crystal, space group, system, functional, remark, result
gaseous Hf(OMe)4(OH2), -, name: aquatetramethoxohafnium, ωB97X-D3(BJ), -, zero-point energy correction 5.209 eV
coincidence interface of NiAl(110) with Ta-terminated WC-type TaN(0001), -, "matched at 13:20 surface cells, rotated by 16.1°, TaN strained by 1.5% and -0.6%", r2SCAN meta-GGA, an idealized interface, d_min(Al-N) across the interface 3.79 Å; d_min(Al-Ta) across the interface 2.63 Å; d_min(Ni-N) across the interface 3.62 Å; d_min(Ni-Ta) across the interface 2.47 Å
single Li atom on freestanding pristine monolayer 1H-WS2, -, where it lands, r2SCAN+rVV10, this method missed its lab check, normal distance to the central plane of the 2D layer 3.04 Å
bare Ir(111) surface, -, "S atom (bonded to 3 Ir of the surface) of adsorbed atomic S, coverage 0.98 per nm²", RPBE ΔSCF on r2SCAN+rVV10 geometries, -, sulfur 2p3/2 electron binding energy below the Fermi level after calibration against a single experimental peak 162.09 eV
gaseous Mg(NEtMe), -, name: (ethylmethylamido)magnesium, ωB97M-V//ωB97X-D3(BJ), not checked against measurements, electron affinity (adiabatic) 1.17 eV
gaseous SiEt3⁻, -, "singlet, anion of: triethylsilicon", ωB97X-D3(BJ), -, zero-point energy correction 5.309 eV
a-In-Ga-O (cation ratio In:Ga = 1:1), -, "O atom (bonded to 1 In and 2 Ga; 3.58 Å from the defect) at an O vacancy holding one H (charge -1; as H on metal; the missing O was bonded to 3 In; nearest metals In at 1.7 Å, In at 1.9 Å, In at 2.4 Å, Ga at 3.4 Å and In at 3.4 Å)", LAK on r2SCAN geometries, "such values missed their lab check; a learned potential made the glass; metals trap two of the electrons, and in HSE06 such forms are almost never as stable as charge +1", ¹⁷O QCC (C_Q) -4.24 MHz
amorphous Si3N4 surface with 4.3 NH2 nm⁻² and 4.3 NH nm⁻², -, "reaction [C5H7O2]* + Hf(MeCp)2Me2 → Me* + [C5H7O2]Hf(MeCp)2Me (Hf(MeCp)2Me2 = dimethylbis(methylcyclopentadienyl)hafnium) at a full inhibitor layer of acetylacetone (enol) (bound by Hacac + NH2* → C5H7O2* + NH3; 3.4 per nm²), less one molecule per cell,, 1.16 nm² cell, gas at 10 Pa", transition-state theory on optB88-vdW//r2SCAN+rVV10, "not checked against measurements; from a constrained structure, not a true saddle; its edge-sharing tetrahedra may be unusually reactive; one patch of a glass that a learned potential made; the slab has a lower form; with estimated vibrations", log10(k/s⁻¹) from the adsorbed state at 250 °C -28.0
gaseous Si(NMe2)2(OEt), -, name: bis(dimethylamido)(ethoxo)silicon, ωB97M-V//ωB97X-D3(BJ), -, contribution from outside the free atoms' occupied shells to the orbital emptied by vertical ionisation 5 %; r.m.s. radius of the orbital that loses an electron on vertical ionisation 1.8 Å
LaPdSn2, Cmcm, "r2SCAN structure, axes a < c < b", r2SCAN meta-GGA, -, areal ballistic conductance for transport normal to the (111) plane 0.425 ×10¹⁵ S/m²
non-crystalline In–Ga–Zn oxide with [In]:[Ga]:[Zn] = 2:1:2, -, "Zn atom (bonded to 4 O; 3.37 Å from the defect) at an O vacancy (charge +2; the missing O was bonded to 2 In and 1 Zn; nearest metals In at 2.1 Å, In at 2.4 Å, Zn at 2.7 Å, Ga at 3.1 Å and Zn at 3.4 Å)", r2SCAN meta-GGA, "not checked against measurements; a learned potential made the glass; without the cell's charged background, about 0.2 eV higher per unit of positive charge; with the core hole its sign may differ", "initial-state ΔBE(Zn 1s) vs. the Zn mean in the defect-free film 0.20 eV; ΔEB(Zn 1s, initial state) with respect to the same site in the defect-free cell 0.53 eV"
hexagonal Ru, P6_3/mmc, Pb_Ru at the (10-12) CTB, r2SCAN meta-GGA, not checked against measurements; the reference site may not be converged, "segregation energy at the smaller site in the fault plane (negative = bound) 0.115 eV; E_seg at the most stable site near the fault, negative for binding -0.774 eV"
cubic Ni3Si, Pm-3m, Si–vacancy pair on the Ni sublattice, RPBE, not checked against measurements; uses lower magnetic states in which it wasn't relaxed, pairing energy for Ni vacancy and Si on Ni's site (positive means attraction) 0.13 eV
gas-phase dissociative ionization e⁻ + CuCp(C2Me2) → Cu(C2Me2)⁺ + Cp + 2 e⁻, -, C2Me2: 2-butyne, ωB97M-V//ωB97X-D3(BJ), not checked against measurements, thermodynamic threshold energy at 0 K 9.13 eV
wurtzite GaN with Yb on 25% of the cation sites, -, "stress-free, one quasi-random Ga36Yb12N48 cell", DFT-LDA, not checked against measurements, kt² 8.5 %
the gas-phase dissociative ionization e⁻ + RhI(CO)2 → RhI(CO) + CO⁺ + 2 e⁻, -, -, ωB97M-V//ωB97X-D3(BJ), not checked against measurements; a ground state's spin is unsure, thermodynamic threshold energy at 0 K 15.88 eV